{"compound": "HgBeS2", "space_group": "Pmn21, No. 31", "method": "DFT-PBEsol", "formation energy [eV/atom]": -0.59}
{"compound": "NiAl5", "space_group": "P-3m1", "method": "MS0", "remark": "doubtful: it includes the strain energy of another functional's geometry", "formation energy [eV/atom]": -0.15}
{"compound": "NbTiSi4", "space_group": "C2/m, No. 12", "method": "r2SCAN+D3(BJ)", "formation energy [eV/atom]": -0.53}
{"compound": "PdNiSn4", "space_group": "P4/mmm", "method": "DFT-HSE06", "remark": "doubtful: it includes the strain energy of another functional's geometry", "formation energy [eV/atom]": -0.31}
{"compound": "Y2IrAuC", "space_group": "P4/mmm", "method": "r2SCAN+SOC", "formation energy [eV/atom]": -0.85}
{"compound": "AlCuNiNb", "space_group": "F-43m, No. 216", "method": "SevenNet-0 (machine-learned potential)", "formation energy [eV/atom]": -0.28}
{"compound": "Tl2FrCl3", "space_group": "I4/mmm, No. 139", "method": "r2SCAN+SOC", "remark": "doubtful: it includes the strain energy of another functional's geometry", "formation energy [eV/atom]": -1.41}
{"compound": "FeCo3B4", "space_group": "Cmc21", "method": "DFT-r2SCAN", "remark": "doubtful: it includes the strain energy of another functional's geometry", "formation energy [eV/atom]": -0.25}
{"compound": "ordered Hf0.5Zr0.5Sb0.5As0.5", "space_group": "P-3m1, No. 164", "method": "vdW-DF3-opt1", "remark": "doubtful: it includes the strain energy of another functional's geometry", "formation energy [eV/atom]": -0.96}
{"compound": "Hg3Se2Te", "space_group": "Cc, No. 9", "method": "PET-OMAD-S+D3(BJ) (machine-learned potential)", "formation energy [eV/atom]": -0.10}
{"compound": "ζ-Ti4N3", "method": "MACE-MPA-0 (machine-learned potential)", "formation energy [eV/atom]": -1.60}
{"compound": "LaScTiRuO6", "space_group": "R3", "method": "DFT-PBEsol", "formation energy [eV/atom]": -2.76}
{"compound": "HgAg4Ge2S7", "space_group": "Cc, No. 9", "method": "DFT-HSE06", "formation energy [eV/atom]": -0.32}
{"compound": "Ba4In2O", "space_group": "I41/amd", "method": "DFT-PBEsol", "formation energy [eV/atom]": -1.05}
{"compound": "Ru5TaTi4", "space_group": "P4/mmm, No. 123", "method": "DFT-PBEsol", "formation energy [eV/atom]": -0.67}
{"compound": "SrAs2SeS3", "space_group": "P1, No. 1", "method": "DFT-PBEsol", "formation energy [eV/atom]": -0.67}
{"compound": "Zr7Sc", "space_group": "Immm, No. 71", "method": "DFT-PBEsol", "formation energy [eV/atom]": -0.01}
{"compound": "Ga3Tl3Se4Te2", "space_group": "Cm, No. 8", "method": "PET-OMAD-S+D3(BJ) (machine-learned potential)", "formation energy [eV/atom]": -0.23}
{"compound": "Sr6RhSb2", "space_group": "P-62m", "method": "PET-OMAD-S (machine-learned potential)", "formation energy [eV/atom]": -0.63}
{"compound": "MoTiC2", "space_group": "R-3m, No. 166", "method": "BEEF-vdW", "remark": "doubtful: it includes the strain energy of another functional's geometry", "formation energy [eV/atom]": -0.48}
{"compound": "ordered SrHf0.5Ti0.5O3", "space_group": "I4/m, No. 87", "method": "DFT-HSE06", "formation energy [eV/atom]": -3.43}
{"compound": "Zr2Nb3Fe", "space_group": "R-3m", "method": "PET-OMat-S (machine-learned potential)", "formation energy [eV/atom]": -0.05}
{"compound": "ordered Ta0.75Nb0.25Zn", "space_group": "I4mm, No. 107", "method": "r2SCAN+D3(BJ)+SOC", "formation energy [eV/atom]": 0.17}
{"compound": "Mn4NbZr", "space_group": "P-3m1, No. 164", "method": "MACE-MPA-0 (machine-learned potential)", "formation energy [eV/atom]": -0.22}